DFT results

| Crystal | Functional | Remark | Activation barrier from the separately adsorbed reactants [eV] |
|---|---|---|---|
| the reaction NH* + O* → OH* + N* on Ru(0001) | rev-vdW-DF2 | this method missed its lab check | 1.71 |
| the reaction Al(CH3)2* + MoO2Br2* → Al(CH3)2Br* + MoO2Br* on Mo(111) | optB88-vdW//rev-vdW-DF2 | the same calculation in rev-vdW-DF2 missed its lab check; the barrier may be too low, as DFT didn't follow the whole path | 0.54 |